Computed values

compound, space group, case, theory, remark, result
Fe1 Li1 O6 Ti2, "R3, No. 146", -, r²SCAN, not the ground state, hole conductivity effective mass (directional harmonic mean) 2.035 m_e; shear modulus (VRH average) 79.65 GPa; Hill Young's modulus E_H 205.4 GPa; elastic stiffness constant C11 307.0 GPa; elastic stiffness constant C12 132.3 GPa; elastic stiffness constant C13 83.90 GPa
LiLuS2, I41/amd, -, HSE06, -, hole conductivity effective mass (directional harmonic mean) 0.549 m_e
S1 Se1 Sn1 Zn1, "P3m1, No. 156", "two-dimensional crystal, layer number N = 1", GLLB-SC, -, hole conductivity effective mass (directional harmonic mean) 2.138 m_e
Br1 I1 S2 Zr1, "P1̄, No. 2", -, LDA, -, hole conductivity effective mass (directional harmonic mean) 1.915 m_e
H4 Pd1 Rb2, "I4/mmm, No. 139", -, r2SCAN+rVV10, doubtful, hole conductivity effective mass (directional harmonic mean) 7.405 m_e
ordered AlAs₀.₅Sb₀.₅, "Fdd2, No. 43", -, PBEsol, -, hole conductivity effective mass (directional harmonic mean) 0.226 m_e
O8 Sb2 Sr1 Zr1, "Cmmm, No. 65", -, PBEsol, -, hole conductivity effective mass (directional harmonic mean) 2.664 m_e; shear modulus (VRH average) 72.50 GPa; Hill Young's modulus E_H 189.2 GPa; max. Γ phonon freq. (computed cell) 761.1 cm⁻¹; ν (Hill average) 0.305; longitudinal wave velocity of the polycrystalline aggregate 6.717 km/s
Na3Tl2Br5, C2/m, -, r²SCAN, -, hole conductivity effective mass (directional harmonic mean) 1.002 m_e
Y4Hf2ZrO12, P1, -, PBEsol, doubtful, hole conductivity effective mass (directional harmonic mean) 1.915 m_e
ordered Hf₀.₅Zr₀.₅Cl₂Br₂, "P2, No. 3", -, r²SCAN, doubtful, hole conductivity effective mass (directional harmonic mean) 2.630 m_e
Cl6 Cs1 Sn1 Y1, "P312, No. 149", -, r²SCAN, doubtful, hole conductivity effective mass (directional harmonic mean) 6.535 m_e
In1 S3 Sc1, "Cmc2₁, No. 36", "two-dimensional crystal, thickness of 2 layers", LDA, -, hole conductivity effective mass (directional harmonic mean) 1.069 m_e
Al2 Se5, "C2/m, No. 12", "two-dimensional crystal, layer number N = 1", LDA, -, hole conductivity effective mass (directional harmonic mean) 1.477 m_e
NaCN4H3O, Pmma, "sheet, 1 layer", MS1, doubtful, hole conductivity effective mass (directional harmonic mean) 2.024 m_e
As1 Na2 O10 P1 Te2, "P1, No. 1", -, r2SCAN-L, doubtful, hole conductivity effective mass (directional harmonic mean) 1.315 m_e
Hg1 Mg2 Se2 Te1, "P3m1, No. 156", -, PBEsol, -, hole conductivity effective mass (directional harmonic mean) 0.147 m_e
In1 S2 Sc1, "R3̄m, No. 166", -, r²SCAN, -, hole conductivity effective mass (directional harmonic mean) 0.292 m_e
Cl2 Co1 S2, "C2/m, No. 12", -, TM, -, hole conductivity effective mass (directional harmonic mean) 1.024 m_e
ZrSn2S6, P-31m, "sheet, 1 layer", LDA, -, hole conductivity effective mass (directional harmonic mean) 0.347 m_e
O3 Sn2, "C2/m, No. 12", "two-dimensional crystal, thickness of 2 layers", rVV10, doubtful, hole conductivity effective mass (directional harmonic mean) 1.718 m_e
SrI2, R-3m, "sheet, 2 layers", rVV10, -, hole conductivity effective mass (directional harmonic mean) 2.425 m_e
ordered Mg₀.₅Hg₀.₅Se₀.₇₅S₀.₂₅, "Pm, No. 6", -, r²SCAN, doubtful, hole conductivity effective mass (directional harmonic mean) 0.617 m_e
S1 Se1 W1, "Pm, No. 6", "two-dimensional crystal, thickness of 4 layers", LDA, -, hole conductivity effective mass (directional harmonic mean) 0.838 m_e
ordered Ba₀.₅Ca₀.₅Al₂Se₂Te₂, "C222, No. 21", -, mBEEF, -, hole conductivity effective mass (directional harmonic mean) 0.687 m_e
ordered Ba₁.₅Sr₀.₅RhH₅, "Pmm2, No. 25", -, r²SCAN, doubtful, hole conductivity effective mass (directional harmonic mean) 4.019 m_e
Cd1 K1 Na1 S4 Sn1, "I4̄, No. 82", -, r2SCAN+rVV10, doubtful: it relaxed to a cell whose proportions differ from the given one's by over 8%, hole conductivity effective mass (directional harmonic mean) 0.909 m_e
Ag3 B2 Ga1 O12 Zn6, "I222, No. 23", -, GAM, doubtful, hole conductivity effective mass (directional harmonic mean) 3.421 m_e
Br6 Co1 Cs2 Sc1, "P3̄m1, No. 164", -, PBEsol, doubtful, hole conductivity effective mass (directional harmonic mean) 6.818 m_e
Be1 Hg3 Te5 Zn1, "P1, No. 1", -, PBEsol, -, hole conductivity effective mass (directional harmonic mean) 0.085 m_e; mixing energy relative to BeZn₄Te₅ and BeHg₄Te₅ in the I4̄ structure 3.008 meV/atom
Cs2 I4 Mg1, "I4/mmm, No. 139", -, LDA, -, hole conductivity effective mass (directional harmonic mean) 0.911 m_e
Cu1 Mg1 P2 Y1, "P3m1, No. 156", -, r2SCAN+D3(BJ), -, hole conductivity effective mass (directional harmonic mean) 0.285 m_e
Ag1 Cl5 Na4, "R3̄m, No. 166", -, TASK, doubtful, hole conductivity effective mass (directional harmonic mean) 2.839 m_e